Crystal, System, Method, Remark, Length of the newly formed C-Al bond in the product [angstrom]
amorphous AlOF, "ligand transfer F* + Zn(CH3)2 → CH3* + ZnF(CH3), which hands CH3 to a top Al atom (originally bonded to 4 F and 2 O), 1.39 nm² cell", r²SCAN+rVV10, one site of one small amorphous model; the starting site has a lower form, 1.93